clean Rh(111), O atom (bonded to 2 H, and to Rh of the surface) of intact adsorbed H2O, surface concentration Γ = 1.01 nm⁻² / r²SCAN ΔSCF on r²SCAN+rVV10 geometries (remark: not checked against measurements) / O 1s BE shift from O with 2 bonded H neighbors in H$_{2}$O vapor (WF of the adsorbate-free surface added): -1.61 eV / O 1s binding-energy shift excluding final-state relaxation, with the pre-adsorption surface work function added (reference: O bonded to 2 H in gas-phase H$_{2}$O): 2.36 eV / screening contribution to the O 1s binding energy shift with respect to O bound to 2 H in gaseous H$_{2}$O, with the work function of the adsorbate-free surface added: -3.97 eV
alpha-Al$_{2}$O$_{3}$ (R$\bar{3}$c, no. 167), Sc substitutional on Al, charge 0, atom: O with 3 Al at 1.84 to 1.98 Å and 1 Sc at 2.13 Å, 2.1 Å from the defect / r²SCAN ΔSCF (remark: such values missed their lab check) / O 1s core-level shift relative to the perfect crystal: -0.26 eV / initial-state term of ΔE$_{B}$(O 1s) (defective minus perfect crystal): -0.10 eV / final-state contribution to the O 1s core-level shift relative to the perfect crystal: -0.16 eV
Mo(110)/a-Al$_{2}$O$_{3}$/Mo(110) MIM structure with 6.2 added oxygen atoms per nm², O atom (bonded to 1 Si at 1.63 Å and 2 Al at 1.78 to 2.00 Å; bonded to the added Si; 3.3 Å into the amorphous Al2O3 from the electrode's outer plane) at Si on Al's site (2.9 Å into the amorphous Al2O3 from the electrode's outer plane) in a stack / LAK ΔSCF on r²SCAN geometries (remark: atoms' shifts narrowly missed their lab check; one small model of the interface; the stack has a lower, rebuilt form; includes a wider rearrangement of the stack) / O 1s core-level shift relative to the same atom in the defect-free structure: 2.04 eV
am-InGaZnO$_{4}$, O atom (of a hydroxyl; neighbours Ga at 2.00 Å (which has 5 O), Zn at 2.04 Å (5 O), In at 2.31 Å (5 O); H at 0.972 Å; 0.97 Å from the defect) at interstitial H (charge -1; as a hydroxyl; nearest metals Ga at 2.3 Å, Ga at 2.4 Å, Zn at 2.4 Å, In at 2.6 Å and Zn at 2.7 Å) / LAK ΔSCF on r²SCAN geometries (remark: a learned potential made the glass; it may ionize in a larger cell; metals trap two of the electrons, and in HSE06 such forms are almost never as stable as charge +1; includes a lasting rearrangement of the glass; without the cell's charged background, about 0.2 eV higher per unit of positive charge) / O 1s chemical shift in binding energy, referenced to the average of all O sites in the defect-free film: 0.90 eV
amorphous In-Ga-Zn-O (In:Ga:Zn = 5:1:6), O atom (neighbours Zn at 1.96 Å (which has 4 O), Ga at 1.99 Å (3 O), Zn at 2.00 Å (4 O), Zn at 2.09 Å (4 O); 3.05 Å from the defect) at an O vacancy (charge 0; the missing O was bonded to 1 In, 1 Ga and 1 Zn; nearest metals Ga at 1.5 Å, Zn at 1.7 Å, In at 2.4 Å, Zn at 3.2 Å and In at 3.7 Å) / LAK ΔSCF on r²SCAN geometries (remark: not checked against measurements; a learned potential made the glass) / O 1s chemical shift in binding energy, referenced to the average of all O sites in the defect-free film: 0.23 eV
a-HfO$_{2}$ on a-Al$_{2}$O$_{3}$, O atom (bonded to 3 Hf at 2.03 to 2.12 Å; 2.8 Å from the defect's centre; 5.8 Å into the amorphous HfO2 from the interface) at interstitial H (charge -1; 4.2 Å into the amorphous HfO2 from the interface) in a stack / PBEsol ΔSCF on HSE06 geometries (remark: atoms' shifts narrowly missed their lab check; one small model of the interface; includes a wider rearrangement of the stack) / O 1s core-level shift relative to the same atom in the defect-free structure: -0.12 eV / initial-state part of the defect-induced O 1s BE shift (same atom, with vs. without the defect): -0.07 eV / screening part of the defect-induced O 1s core-level shift (same atom, with vs. without the defect): -0.05 eV
amorphous In-Ga-Zn oxide (In:Ga:Zn = 3:1:1), O atom (of a hydroxyl; neighbours In at 2.20 Å (which has 5 O), In at 2.21 Å (6 O), In at 2.38 Å (6 O); H at 1.009 Å; 1.01 Å from the defect) at interstitial H (charge +1; as a hydroxyl; nearest metals In at 2.6 Å, In at 2.6 Å, In at 2.8 Å, In at 2.9 Å and In at 3.1 Å) / LAK ΔSCF on r²SCAN geometries (remark: a learned potential made the glass; without the cell's charged background, about 0.2 eV higher per unit of positive charge) / O 1s chemical shift in binding energy, referenced to the average of all O sites in the defect-free film: 1.66 eV
amorphous Ga-Zn oxide (Ga:Zn = 1:1), O atom (neighbours Ga at 1.84 Å (which has 4 O), Zn at 1.98 Å (4 O), Zn at 2.04 Å (4 O), Zn at 2.21 Å (4 O)), defect-free, quenched sample 1 / HSE06 ΔSCF on r²SCAN geometries (remark: not checked against measurements; a learned potential made the glass) / O 1s chemical shift in binding energy, referenced to the average of all O sites in the defect-free film: 0.09 eV
bare NiAl(110) surface, O atom (bonded to C, and to Al of the surface) of intact adsorbed COS, surface concentration Γ = 1.08 nm⁻² / r²SCAN ΔSCF on r²SCAN+rVV10 geometries (remark: not checked against measurements; at best metastable, as a reacted form is lower) / O 1s binding energy shift relative to O bonded to C in gas-phase COS (work function of the adsorbate-free surface added): -4.85 eV / ΔBE_initial(O 1s) vs. O bonded to C in COS(g), with Φ of the adsorbate-free surface added: -1.25 eV / O 1s BE shift due to final-state effects, referenced to O bound to C in COS vapor (WF of the adsorbate-free surface added to the BE): -3.60 eV
hafnon (HfSiO$_{4}$), P substitutional on Si, charge +1, atom: O with 1 P at 1.54 Å and 2 Hf at 2.21 to 2.35 Å, 1.5 Å from the defect / r²SCAN ΔSCF (remark: such values missed their lab check) / O 1s core-level shift relative to the perfect crystal: 1.43 eV / initial-state term of ΔE$_{B}$(O 1s) (defective minus perfect crystal): 1.28 eV / final-state contribution to the O 1s core-level shift relative to the perfect crystal: 0.15 eV
monoclinic HfO2(010) between W(110) electrodes with 5.6 more O per nm², O atom (bonded to 1 Al at 1.87 Å, 2 Hf at 2.06 to 2.15 Å and 1 W at 2.59 Å; bonded to the added Al; 1.7 Å into the monoclinic HfO2(010) from the electrode's outer plane) at Al on W's site (in the electrode's outer plane) in a stack / PBEsol ΔSCF on r²SCAN geometries (remark: atoms' shifts narrowly missed their lab check; one small model of the interface; the shift's zero is unsure by a few tenths of an eV) / O 1s CLS vs. the average BE 3–5.5 Å from the metal in defect-free m-HfO$_{2}$(010): -0.22 eV / initial-state contribution to the O 1s core-level shift relative to the average line 3 to 5.5 Å from the metal in defect-free monoclinic HfO$_{2}$(010): 0.21 eV / final-state (screening) component of the O 1s binding-energy shift with respect to the mean peak position 3–5.5 Å from the metal in monoclinic HfO$_{2}$(010) without the defect: -0.43 eV
amorphous SiO2 on rutile SnO2(101), O atom (bonded to 1 Si at 1.62 Å and 1 Sn at 1.95 Å with an angle of 131°; 0.6 Å into the amorphous SiO2 from the interface) in a stack / r²SCAN ΔSCF on HSE06 geometries (remark: atoms' shifts narrowly missed their lab check; one small model of the interface; includes this model's interface dipole) / core-level O 1s binding-energy shift (relative to the mean line inside the rutile SnO2): -0.22 eV
m-HfO$_{2}$(001) between two Ti$_{3}$AlC(001) contacts, O atom (bonded to 3 Hf at 2.04 to 2.21 Å; 3.1 Å from the defect's centre; 4.3 Å into the monoclinic HfO2(001) from the electrode's outer plane) at Al on Hf's site (2.8 Å into the monoclinic HfO2(001) from the electrode's outer plane) in a stack / r²SCAN ΔSCF (remark: atoms' shifts narrowly missed their lab check; one small model of the interface; the stack's own moments are left out; the shift's zero is unsure by a few tenths of an eV) / O 1s CLS vs. the average BE 3–5.5 Å from the metal in defect-free m-HfO$_{2}$(001): -0.43 eV
amorphous Ga2O3, O atom (of a hydroxyl; neighbours Ga at 1.84 Å (which has 4 O), Ga at 1.87 Å (5 O); H at 1.006 Å; 1.01 Å from the defect) at interstitial H (charge +1; as a hydroxyl; nearest metals Ga at 2.3 Å, Ga at 2.4 Å, Ga at 2.4 Å, Ga at 2.8 Å and Ga at 3.0 Å) / r²SCAN ΔSCF (remark: a learned potential made the glass; without the cell's charged background, about 0.2 eV higher per unit of positive charge) / O 1s chemical shift in binding energy, referenced to the average of all O sites in the defect-free film: 1.41 eV
amorphous HfO2 between TiN(001) electrodes with 5.2 more O per nm², O atom (bonded to 1 Ti at 1.90 Å and 2 Hf at 1.98 to 2.38 Å; 3.0 Å from the defect's centre; 2.3 Å into the amorphous HfO2 from the electrode's outer plane) at interstitial Cl (2.3 Å into the amorphous HfO2 from the electrode's outer plane) in a stack / PBEsol ΔSCF on r²SCAN geometries (remark: atoms' shifts narrowly missed their lab check; one small model of the interface; the stack has a lower, rebuilt form; includes a wider rearrangement of the stack) / O 1s core-level shift relative to the same atom in the defect-free structure: -0.46 eV / initial-state part of the defect-induced O 1s BE shift (same atom, with vs. without the defect): -0.49 eV / screening part of the defect-induced O 1s core-level shift (same atom, with vs. without the defect): 0.03 eV
hydrogen-passivated Si(111) surface with one H per outermost Si atom, O atom (in C5H9O2; bonded to C, and to Si of the surface; accepting an H bond from O) of reacted acetylacetone (enol) (turned into C5H9O2 (with H from the slab, on Si)), surface concentration Γ = 0.87 nm⁻² / r²SCAN ΔSCF on r²SCAN+rVV10 geometries (remark: not checked against measurements; other products may be lower) / ΔBE(O 1s) relative to gas-phase acacH (O bonded to C): -0.85 eV / initial-state part of the O 1s shift (relative to O bonded to C in gaseous Hacac): 0.92 eV / final-state (screening) part of the O 1s shift (relative to O bonded to C in gaseous Hacac): -1.77 eV
amorphous In-Ga-Zn-O (In:Ga:Zn = 4:1:1), O atom (of a hydroxyl; neighbours In at 2.12 Å (which has 5 O), In at 2.21 Å (6 O), Zn at 2.36 Å (5 O); H at 0.984 Å; 0.98 Å from the defect) at interstitial H (charge +1; as a hydroxyl; nearest metals Ga at 2.5 Å, In at 2.5 Å, In at 2.5 Å, Zn at 2.7 Å and In at 3.3 Å) / r²SCAN ΔSCF (remark: a learned potential made the glass; without the cell's charged background, about 0.2 eV higher per unit of positive charge) / O 1s chemical shift in binding energy, referenced to the average of all O sites in the defect-free film: 1.73 eV
a-InZnO (In:Zn = 1:2), O atom (of a hydroxyl; neighbours Zn at 1.99 Å (which has 4 O), Zn at 2.13 Å (4 O), In at 2.29 Å (6 O); H at 0.989 Å; 0.99 Å from the defect) at interstitial H (charge +1; as a hydroxyl; nearest metals Zn at 2.5 Å, Zn at 2.5 Å, In at 2.7 Å, In at 2.9 Å and Zn at 3.1 Å) / r²SCAN ΔSCF (remark: a learned potential made the glass; includes a lasting rearrangement of the glass; without the cell's charged background, about 0.2 eV higher per unit of positive charge) / O 1s chemical shift in binding energy, referenced to the average of all O sites in the defect-free film: 1.85 eV
a-InZnO (In:Zn = 1:1), O atom (of a hydroxyl; neighbours Zn at 2.14 Å (which has 4 O), In at 2.19 Å (5 O), In at 2.23 Å (6 O); H at 1.022 Å; 1.02 Å from the defect) at interstitial H (charge -1; as a hydroxyl; nearest metals Zn at 2.5 Å, In at 2.6 Å, In at 2.7 Å, Zn at 2.8 Å and In at 2.8 Å) / HSE06 ΔSCF on r²SCAN geometries (remark: a learned potential made the glass; it may ionize in a larger cell; metals trap two of the electrons, and in HSE06 such forms are almost never as stable as charge +1; includes a lasting rearrangement of the glass; without the cell's charged background, about 0.2 eV higher per unit of positive charge) / O 1s chemical shift in binding energy, referenced to the average of all O sites in the defect-free film: 0.90 eV
SiO$_{2}$/Si(001) stack (structure 2), O atom (bonded to 2 Si at 1.61 to 1.62 Å with an angle of 133°; 2.2 Å from the defect's centre; 5.2 Å into the amorphous SiO2 from the interface) at an O vacancy (charge 0; 3.9 Å into the amorphous SiO2 from the interface) in a stack / HSE06 ΔSCF (remark: atoms' shifts narrowly missed their lab check; one small model of the interface) / O 1s core-level shift relative to the same atom in the defect-free structure: -0.14 eV
TiN(001)/monoclinic ZrO$_{2}$(010)/TiN(001) capacitor with excess oxygen (5.5 atoms/nm²), added O atom (bonded to 6 Ti at 2.16 to 2.27 Å; 4.3 Å into the electrode from the electrode's outer plane) at O on N's site (4.3 Å into the electrode from the electrode's outer plane) in a stack / PBEsol ΔSCF on r²SCAN geometries (remark: atoms' shifts narrowly missed their lab check; one small model of the interface; the shift's zero is unsure by a few tenths of an eV; includes this model's interface dipole) / O 1s CLS vs. the average BE 3–5.5 Å from the metal in defect-free m-ZrO$_{2}$(010): 0.75 eV / initial-state contribution to the O 1s core-level shift relative to the average line 3 to 5.5 Å from the metal in defect-free monoclinic ZrO$_{2}$(010): 1.51 eV / final-state (screening) component of the O 1s binding-energy shift with respect to the mean peak position 3–5.5 Å from the metal in monoclinic ZrO$_{2}$(010) without the defect: -0.76 eV
baddeleyite (ZrO$_{2}$), Mg-H pair (Mg$_{\mathrm{Zr}}$–H$_{\mathrm{i}}$), charge -1, atom: O with 3 Zr at 2.10 to 2.24 Å and 1 Mg at 2.14 Å, 2.1 Å from the defect / r²SCAN ΔSCF (remark: such values missed their lab check) / ΔE$_{B}$(O 1s) relative to the same site in the perfect lattice: -0.56 eV / O 1s XPS chemical shift vs. the mean of all oxygen sites in the defect-free crystal: -0.34 eV / initial-state O 1s binding-energy shift with respect to the corresponding site in the pristine crystal: -0.64 eV / final-state contribution to the O 1s core-level shift relative to the same site in the perfect crystal: 0.08 eV
amorphous HfO$_{2}$ capacitor with TaN(001) electrodes and 4.8 excess O atoms per nm², added O atom (bonded to 1 Ta at 1.99 Å and 2 Hf at 2.03 to 2.17 Å; 2.2 Å into the amorphous HfO2 from the electrode's outer plane) at interstitial O (2.2 Å into the amorphous HfO2 from the electrode's outer plane) in a stack / r²SCAN ΔSCF (remark: atoms' shifts narrowly missed their lab check; one small model of the interface; the stack has a lower, rebuilt form; the shift's zero is unsure by a few tenths of an eV) / O 1s XPS peak shift toward higher binding energy relative to the mean line of defect-free a-HfO$_{2}$ at 3–5.5 Å from the metal: -0.71 eV
bare, unpassivated NiSi(010) (space group No. 62, Pnma setting, b shortest), O atom (bonded to C; one of 4 alike) of intact adsorbed Mo(CO)6, surface concentration Γ = 0.89 nm⁻² / r²SCAN ΔSCF on r²SCAN+rVV10 geometries (remark: not checked against measurements; the thin slab distorts; the surface is metastable, as it has a lower form; at best metastable, as a reacted form is lower; a bond of the surface opens) / chemical shift ΔE$_{b}$ of the O 1s photoelectron line against C-bonded O in Mo hexacarbonyl vapour, on adding the substrate's work function before adsorption: -2.34 eV / initial-state part of the O 1s shift (relative to O bonded to C in gaseous hexacarbonylmolybdenum, after adding the adsorbate-free surface's work function): -0.20 eV / final-state (screening) part of the O 1s shift (relative to O bonded to C in gaseous hexacarbonylmolybdenum, after adding the adsorbate-free surface's work function): -2.14 eV
amorphous In-Ga-Zn-O (In:Ga:Zn = 2:1:2), O atom (neighbours Ga at 1.95 Å (which has 4 O), Zn at 2.08 Å (4 O), In at 2.12 Å (6 O), In at 2.27 Å (6 O); 2.77 Å from the defect) at an O vacancy holding two H (charge 0; as two H on metals; the missing O was bonded to 2 In, 1 Ga and 1 Zn; nearest metals Zn at 1.9 Å, In at 2.2 Å, Ga at 2.3 Å, In at 2.6 Å and Zn at 3.1 Å) / HSE06 ΔSCF on r²SCAN geometries (remark: not checked against measurements; a learned potential made the glass; includes a lasting rearrangement of the glass) / O 1s chemical shift in binding energy, referenced to the average of all O sites in the defect-free film: 0.19 eV
o-Hf$_{0.5}$Zr$_{0.5}$O$_{2}$ layer with TiN(111) contacts on both sides and a surplus of 5.6 O atoms per nm², O atom (bonded to 3 Ti at 2.21 to 2.28 Å and 2 Zr at 2.23 to 2.24 Å; 2.5 Å from the defect's centre; 1.4 Å outside the electrode's outer plane that the polarization points away from) at an O vacancy (3.8 Å into the orthorhombic Hf0.5Zr0.5O2 from the electrode's outer plane that the polarization points away from) in a stack / PBEsol ΔSCF on r²SCAN geometries (remark: atoms' shifts narrowly missed their lab check; one small model of the interface; the oxide has a head-to-head domain wall; the shift's zero is unsure by a few tenths of an eV) / core-level O 1s binding-energy shift (relative to the mean line 3 to 5.5 Å from the metal in the orthorhombic Hf0.5Zr0.5O2 without the defect): -0.06 eV / initial-state part of the O 1s shift (relative to the mean line 3 to 5.5 Å from the metal in the orthorhombic Hf0.5Zr0.5O2 without the defect): 0.50 eV / final-state (screening) part of the O 1s shift (relative to the mean line 3 to 5.5 Å from the metal in the orthorhombic Hf0.5Zr0.5O2 without the defect): -0.56 eV
a-GaZnO (Ga:Zn = 2:1), O atom (neighbours Ga at 1.84 Å (which has 4 O), Ga at 1.87 Å (5 O), Zn at 2.08 Å (4 O), Zn at 2.17 Å (5 O); 2.47 Å from the defect) at an O vacancy (charge +2; the missing O was bonded to 3 Ga; nearest metals Ga at 2.4 Å, Ga at 2.5 Å, Ga at 2.6 Å, Ga at 2.8 Å and Zn at 3.0 Å) / HSE06 ΔSCF on r²SCAN geometries (remark: not checked against measurements; a learned potential made the glass; includes a lasting rearrangement of the glass; without the cell's charged background, about 0.2 eV higher per unit of positive charge) / O 1s chemical shift in binding energy, referenced to the average of all O sites in the defect-free film: 0.01 eV
HfO$_{2}$/GaN(0001), O atom (bonded to 1 Ga at 1.90 Å and 3 Hf at 2.10 to 2.49 Å; 0.9 Å into the amorphous HfO2 from the interface at the Ga face (0001) of GaN) in a stack / r²SCAN ΔSCF on HSE06 geometries (remark: atoms' shifts narrowly missed their lab check; one small model of the interface) / O 1s CLS vs. mean BE inside a-HfO$_{2}$: 0.44 eV
α-cristobalite SiO2(101) with 4.9 single silanols per nm², O atom (in C2H8GaHfO3; bonded to H and Hf; accepting an H bond from O) of the adsorbed product of the step Hf-O-H* + GaMe3 → Hf-O-GaMe2* + CH4 (earlier: HfCl4 binds at O-H and loses Cl as HCl, then H2O replaces the grafted group's Cl with OH, releasing HCl (three times)), coverage 0.61 per nm² / r²SCAN ΔSCF on r²SCAN+rVV10 geometries (remark: not checked against measurements; the product may have lower forms) / O 1s core-level shift with respect to O bound to 2 H atoms in gaseous H$_{2}$O: -2.15 eV / initial-state term of ΔE$_{B}$(O 1s) relative to O attached to 2 H in H$_{2}$O gas: 0.42 eV / O 1s core-level shift minus its initial-state part, relative to O bonded to 2 H in gas-phase H$_{2}$O: -2.57 eV
a-GaZnO (Ga:Zn = 1:5), O atom (neighbours Zn at 1.86 Å (which has 4 O), Zn at 1.87 Å (3 O), Zn at 1.95 Å (4 O); 2.81 Å from the defect) at an O vacancy holding two H (charge 0; as two H on metals; the missing O was bonded to 4 Zn; nearest metals Zn at 1.7 Å, Zn at 1.8 Å, Zn at 2.8 Å, Zn at 2.9 Å and Zn at 3.7 Å) / LAK ΔSCF on r²SCAN geometries (remark: not checked against measurements; a learned potential made the glass) / O 1s chemical shift in binding energy, referenced to the average of all O sites in the defect-free film: -0.48 eV
clean Ru(0001), O atom (bonded to S, and to Ru of the surface; one of 2 alike) of intact adsorbed MeSO3H, surface concentration Γ = 0.99 nm⁻² / RPBE ΔSCF on r²SCAN+rVV10 geometries (remark: not checked against measurements; at best metastable, as a reacted form is lower) / core-level O 1s binding-energy shift (relative to O bonded to S in gaseous MeSO3H, after adding the adsorbate-free surface's work function): -0.82 eV
a-Al$_{2}$O$_{3}$ on a-SiO$_{2}$, O atom (bonded to 3 Al at 1.75 to 2.14 Å; 3.6 Å from the defect's centre; 1.2 Å into the amorphous Al2O3 from the interface) at interstitial H (charge -1; 0.5 Å into the amorphous Al2O3 from the interface) in a stack / PBEsol ΔSCF on HSE06 geometries (remark: atoms' shifts narrowly missed their lab check; one small model of the interface; includes a wider rearrangement of the stack) / ΔBE(O 1s) vs. the interior mean of defect-free amorphous Al$_{2}$O$_{3}$: -0.65 eV / O 1s core-level shift in the initial-state approximation, relative to the average for atoms inside the amorphous Al$_{2}$O$_{3}$ in the absence of the defect: -0.62 eV / final-state term in ΔE$_{B}$(O 1s), taking the interior mean of the defect-free amorphous Al$_{2}$O$_{3}$ as zero: -0.03 eV